gas-phase dissociative electron attachment e⁻ + TeCl(NMe2) → Te(NMe2)⁻ + Cl by PBE0-D3(BJ)//ωB97X-D3(BJ) (remark: not checked against measurements) → reaction threshold energy from thermochemistry at 0 K 1.21 eV
gas-phase reaction Mn(EtCp)2 + HF → Mn(EtCp)F + EtCpH by PBE0-D3(BJ) (remark: not checked against measurements; a ground state's spin is unsure; the products need a change of spin; the barrier from the reactants' complex may be much higher) → ΔH‡ (298 K), one step, relative to separated reactants 113.4 kJ mol⁻¹, activation entropy ΔS‡ at 298 K and 1 bar, elementary step, referenced to the isolated reactants -127 J/(mol K)